First-principles data

When TaRuFeAl (F$\bar{4}$3m, cubic) is calculated with PBEsol, the formation enthalpy is -0.57 eV per atom.

When Al$_{3}$B$_{4}$N$_{6}$As (R3m, rhombohedral) is calculated with MACE-MPA-0 (machine-learned potential), the formation enthalpy is -0.72 eV per atom.

When ScPd$_{4}$As$_{2}$ (P4$_{2}$/mnm, tetragonal) is calculated with PBEsol, the formation enthalpy is -0.64 eV per atom.

When Sc$_{3}$Hf$_{3}$MnTe$_{2}$ (P$\bar{6}$2m, hexagonal) is calculated with HSE06 (remark: doubtful: it includes the strain energy of another functional's geometry), the formation enthalpy is -0.48 eV per atom.

When Ta$_{4}$C$_{2}$Se$_{3}$S (Pm, monoclinic) is calculated with LDA (remark: doubtful: it includes the strain energy of another functional's geometry), the formation enthalpy is -0.90 eV per atom.

When Ir$_{3}$Rh$_{3}$Al$_{8}$ (Pm, monoclinic) is calculated with r2SCAN+rVV10 (remark: doubtful: it includes the strain energy of another functional's geometry), the formation enthalpy is -0.93 eV per atom.

When Cs$_{2}$AgCoI$_{4}$Cl$_{2}$ (C2/m, monoclinic) is calculated with LDA (remark: doubtful: it includes the strain energy of another functional's geometry), the formation enthalpy is -1.07 eV per atom.

We ran r2SCAN on Zr4NbC5 (I4/mmm) and found that its formation enthalpy is -0.99 eV per atom.

We ran r2SCAN+SOC on AuAg8 (I4/mmm) (remark: doubtful: it includes the strain energy of another functional's geometry) and found that its formation enthalpy is -0.03 eV per atom.

When BaLa5Sb6 (C2/m) is calculated with MACE-MPA-0 (machine-learned potential), the formation enthalpy is -1.19 eV per atom.

When Pt4NiGa (Cmmm) is calculated with r2SCAN, the formation enthalpy is -0.36 eV per atom.

We ran PBEsol on Co$_{3}$Si$_{7}$ (Im$\bar{3}$m, cubic) and found that its formation enthalpy is -0.48 eV per atom.

We ran MACE-MPA-0 (machine-learned potential) on Sc$_{6}$CuTeSe (P$\bar{6}$, hexagonal) and found that its formation enthalpy is -0.66 eV per atom.

When In$_{3}$Se$_{3}$S (R$\bar{3}$m, rhombohedral) is calculated with PBEsol, the formation enthalpy is -0.47 eV per atom.

When RuSnSe (P2$_{1}$/c, monoclinic) is calculated with r2SCAN, the formation enthalpy is -0.26 eV per atom.

When ilmenite-type calcium stannate is calculated with BLYP (remark: doubtful: it includes the strain energy of another functional's geometry), the formation enthalpy is -2.22 eV per atom.